Simulation summary

At the PET-MAD-S 1.6 (machine-learned potential) level, LaYSiSe [R3m] shows a cell volume per atom of 27.5 Å³/atom.

At the DFT (PBEsol) level, SnCd2Te3 [Pmn2_1] shows a cell volume per atom of 36.8 Å³/atom.

According to HSE06 hybrid DFT, SrIn2I4 [C2/m] (at 1 GPa) has a cell volume per atom of 41.6 Å³/atom.

At the AM05 level, ordered Ta0.5Nb2.5Si [P-4m2] shows a cell volume per atom of 16.1 Å³/atom.

According to B1WC, In2AlN3 [P3m1] (at 5 GPa) has a cell volume per atom of 13.2 Å³/atom.

According to HSE06 hybrid DFT, Y2ZrN3 [P-3m1] (at 8 GPa) has a cell volume per atom of 13.0 Å³/atom.

At the SCAN+rVV10 level, dititanium oxide [Pnnm] shows a cell volume per atom of 12.0 Å³/atom.

At the r2SCAN meta-GGA level, HfTi5Mo2Ga4 [C2/m] shows a cell volume per atom of 16.1 Å³/atom.

At the optB88-vdW level, SrAuAs [P6_3/mmc] shows a cell volume per atom of 25.4 Å³/atom.

At the DFT (PBEsol) level, aluminum diboride [P6/mmm] shows a cell volume per atom of 8.5 Å³/atom.

At the r2SCAN meta-GGA level, ZnAl3 [I4/mmm] shows a cell volume per atom of 15.7 Å³/atom.

At the optPBE-vdW level, SnAlSe [P4/nmm] shows a cell volume per atom of 25.3 Å³/atom.